Crystal	Symmetry	Case	Theory	Remark	O 1s binding energy shift with respect to the corresponding site in the pristine bulk [eV]	O 1s BE shift referenced to the mean over O sites in the pristine host [eV]	O 1s BE shift due to initial-state effects, relative to the same lattice site in the pristine bulk [eV]	Final-state contribution to the O 1s core-level shift relative to the same site in the perfect crystal [eV]
InGaZnO4	P2/m, monoclinic	hafnium–aluminum complex (Hf_In–Al_Ga), Ga and Zn ordered in rows, charge +1, on the In site with 6 O at 2.17 to 2.23 Å, atom: O with 1 Al at 1.81 Å, 2 Zn at 2.01 to 2.02 Å and 1 Hf at 2.34 Å, 1.8 Å from the defect	r2SCAN ΔSCF	such values missed their lab check	0.37	0.45	0.20	0.17